r2SCAN-D4//ωB97X-D3(BJ) run on dissociative electron attachment to gas-phase OsOF3 yielding OsOF2⁻ + F (remark: not checked against measurements) finished: thermochemical threshold energy at 0 K = 1.78 eV
r2SCAN+rVV10 run on a shorted capacitor of polar (Pca21) Hf0.5Zr0.5O2 (001) on W(110) and under Mo(110), 8 cation planes thick, ordered alloy, bcc W and bcc Mo strained to fit the film, abrupt single-domain model, polarization counted from cubic fluorite, polarized away from the top interface (remark: not checked against measurements; sensitive to the k-mesh) finished: electric displacement field in the film's middle = 58.4 μC/cm²